DFT results

InGaZnO4 (amorphous), O atom (bonded to 2 In and 1 Ga at 1.86 to 2.11 Å), melt-quench model no. 6, without defects by r2SCAN with semicore states (remark: such values missed their lab check; a learned potential made the glass) -> quadrupole coupling C_Q of ¹⁷O 5.88 MHz
a-In-Ga-O (cation ratio In:Ga = 3:1), O atom (bonded to 2 In and 1 Ga; 3.47 Å from the defect) at interstitial H (charge -1; as H on metal; nearest metals In at 1.8 Å, In at 2.0 Å, Ga at 2.8 Å, In at 3.0 Å and Ga at 3.7 Å) by r²SCAN (remark: such values missed their lab check; a learned potential made the glass; usually not the lowest form at this charge) -> quadrupole coupling C_Q of ¹⁷O 5.59 MHz, field-gradient asymmetry η 0.09
amorphous In-Ga-Zn-O (In:Ga:Zn = 1:3:2), O atom (bonded to 1 Ga and 3 Zn at 1.87 to 2.43 Å), melt-quench model no. 7, without defects by LAK on r2SCAN geometries (remark: such values missed their lab check; a learned potential made the glass) -> quadrupole coupling C_Q of ¹⁷O 2.65 MHz
amorphous In-Ga-Zn-O (In:Ga:Zn = 1:1:2), O atom (bonded to 2 In and 1 Ga at 1.85 to 2.22 Å), melt-quench model no. 5, without defects by r²SCAN (remark: such values missed their lab check; a learned potential made the glass) -> quadrupole coupling C_Q of ¹⁷O 5.73 MHz, field-gradient asymmetry η 0.65